Computed values

With rSCAN, we obtain for an atomically thin sheet of SnGe3S5Se3 (remark: doubtful: it includes the strain energy of another functional's geometry) a mixing energy relative to isostructural Sn4S5Se3 and Ge4S5Se3 sheets of 15.21 meV per atom.